[DFT-PBEsol] CaOs2P2 [I4/mmm]: electron-phonon resistivity at 300 K along the direction of highest conductivity = 17.76 μΩ cm, maximum-to-minimum directional resistivity ratio = 1.32, Ziman resistivity ρe-ph at T = 77 K = 3.12 μΩ cm, phonon-limited TCR at 300 K = 0.38 % per K, Drude relaxation time at 300 K = 14.3 fs, plasma frequency (PBEsol) = 4.01 eV
[DFT-HSE06] chalcopyrite MnGeAs₂: calculated minimum direct energy gap = 1.93 eV
[r2SCAN, from the Fermi surface] BaIr₂B₂ (barium iridium boride) [I4/mmm, #139]: mean plasma energy ħω_p = 3.23 eV
[rev-vdW-DF2] Rb₄Cl (rubidium chloride) [R3̄m, #166]: theoretical density = 1.93 g/cc, Fermi-level density of states = 0.594 per eV per atom